First-principles data

r2SCAN run on (111)-oriented NiGa2 surface (space group Fm-3m, #225), ISPIN = 1 finished: work function = 4.33 eV
r2SCAN run on (101)-oriented Cu4ZrTe4 surface (space group I-42m, #121) finished: surface energy per unit area = 0.43 J m-2
r2SCAN run on CrB-type YCo (space group Cmcm) finished: largest site-resolved magnetic moment = 1.48 Bohr magnetons, spontaneous magnetization = 0.00 T, magnitude of the spin polarisation P at the Fermi energy = 0.00 %, energy change from FM to the most stable non-FM ordering = -65 meV per magnetic atom [experiment: YCo (amorphous): saturation moment per atom 0.3 μB (film, 4.2 K)]
r2SCAN run on (10-11)-oriented Co3Te8 surface (space group R-3, #148) (remark: on the first side of (10−11), next to Co and Te) finished: E_ads(dissociated H2, adjacent fragments, r2SCAN) = 0.52 eV
r2SCAN run on ScCoAl (space group Cmcm, #63) finished: ⟨γ⟩_Wulff = 1.734 J m-2, fraction of the Wulff shape covered by the predominant {hkl} family = 25 %, flatness of the minimum-surface-energy crystal shape = 1.03, particle elongation (Gibbs–Wulff construction) = 1.09, Wulff shape sphericity Ψ = 0.96, formation energy of a 5 nm nanoparticle = -0.245 eV atom⁻¹
HSE06 run on CdGaPS (space group R3m) finished: volume per atom = 22.6 Å3/atom
G0W0@r2SCAN run on double perovskite Ba2LuSbO6 finished: calculated G₀W₀ gap = 6.08 eV
r2SCAN run on Ca7Cu16MoS16 (space group C2/m) finished: volume per atom = 16.9 Å3/atom
r2SCANh run on CuGeAsSe (space group R3m, #160) finished: magnetic moment = 0.00 μB/atom
the study of a defect (r2SCAN, against HSE06's band edges) run on Hf2ON2 (space group P1, #1), Ag(i) finished: ΔEf of the defect at midgap under optimal growth conditions for its formation = 4.64 eV, interstitial formation energy at mid-gap (elemental reference) = 4.64 eV
r2SCAN run on rock-salt ScN (space group Fm-3m), (100) surface finished: VBM depth below vacuum = 3.69 eV
r2SCAN run on (141)-oriented Ba2La2O5 surface (space group Pnma, #62) finished: VBM depth below vacuum = 3.68 eV